Simulation summary

crystal & space group & case & method & remark & formation energy from the elements [eV per atom] & lab value \\
\hline
Hf-Zr-V compound Hf2ZrV & No. 44 & - & DFT-PBEsol & doubtful: it includes the strain energy of another functional's geometry & 0.11 & - \\
CdSiSeTe2 & R3m & - & r²SCAN+rVV10 & doubtful: it includes the strain energy of another functional's geometry & -0.10 & - \\
Ni-Cu-Ag compound Ni2CuAg & No. 216 & - & DFT-PBEsol & - & 0.23 & - \\
iridium platinum nickel silicide IrPt3Ni4Si8 & No. 6 & - & DFT (r2SCAN) & doubtful: it includes the strain energy of another functional's geometry & -0.59 & - \\
cerium rhodium arsenide CeRh2As2 & No. 129 & - & MACE-MPA-0 (machine-learned potential) & - & -0.93 & - \\
Zr2S3Se & R3m & - & PET-OMat-S (machine-learned potential) & doubtful: it includes the strain energy of another functional's geometry & -1.31 & - \\
In7P3Sb4 & Imm2 & - & DFT-PBE & - & -0.13 & - \\
Ir-Cu compound Ir2Cu & No. 140 & - & MACE-MPA-0 (machine-learned potential) & - & 0.41 & - \\
GaAlAsSb & No. 160 & - & DFT (LDA) & - & -0.24 & - \\
CdTiO2S & No. 123 & - & DFT-PBE & - & -1.69 & - \\
yttrium gallium vanadium oxide Y2GaVO7 & No. 8 & - & DFT-PBEsol & - & -2.91 & - \\
Hf2Zr2C3N & R-3m & - & DFT-PBEsol & - & -1.26 & - \\
ordered Sn0.5Ge0.5Se & No. 26 & - & MS2 & doubtful: it includes the strain energy of another functional's geometry & -0.29 & - \\
Ga5InP2As4 & No. 146 & - & DFT-PBEsol & - & -0.29 & - \\
titanium chromium antimonide TiCrSb & No. 189 & - & PET-OMat-S (machine-learned potential) & - & -0.10 & - \\
H2TaNbS6 & No. 146 & - & DFT-PBE & doubtful: it includes the strain energy of another functional's geometry & -0.42 & - \\
Mo2Cr2CN3 & No. 187 & P-6m2 ordering, 20% unlike pairs & DFT (r2SCAN) & doubtful: it includes the strain energy of another functional's geometry & -0.41 & - \\
titanium platinum silicide TiPtSi4 & No. 38 & - & DFT (LDA) & doubtful: it includes the strain energy of another functional's geometry & -0.31 & - \\
hafnium niobium titanium carbide Hf2NbTi3C6 & No. 12 & - & DFT-PBE & - & -0.86 & - \\
barium calcium antimonide BaCa2Sb2 & No. 36 & - & PBE+D3 & - & -1.08 & - \\
CuAu-ordered silver indium diselenide & - & - & WC & - & -0.36 & AgInSe2 (I-42d): formation enthalpy -241.8 kJ/mol \\
Cu5S4Se & R3m & - & DFT-PBE & doubtful: it includes the strain energy of another functional's geometry & -0.16 & - \\
ordered Ge0.5Si0.5O2 & No. 9 & - & DFT (LDA) & doubtful: it includes the strain energy of another functional's geometry & -2.45 & - \\
In3GaS6 & R3 & - & MACE-MPA-0 (machine-learned potential) & - & -0.50 & - \\
MgZnGe2O4 & No. 6 & - & DFT (LDA) & doubtful: it includes the strain energy of another functional's geometry & -1.71 & - \\
ordered Ta1.5Nb1.5Sn & No. 155 & - & DFT-PBE & - & -0.08 & - \\
YSc2In2N5 & Cmcm & - & DFT-PBE & doubtful: it includes the strain energy of another functional's geometry & -0.91 & - \\
Rh-Cu-Al compound RhCu5Al2 & No. 166 & - & PET-OMat-S (machine-learned potential) & - & -0.23 & - \\
Au-Be compound AuBe & No. 221 & - & DFT (r2SCAN) & - & -0.11 & - \\
Ti-Co-Cu-Ni compound TiCoCuNi & No. 99 & - & DFT-PBEsol & - & -0.14 & - \\
yttrium chromium antimonide Y2Cr12Sb7 & No. 143 & - & DFT-PBE & - & 0.08 & - \\
SrPtZnGa & R3m & - & DFT-PBE & - & -0.63 & - \\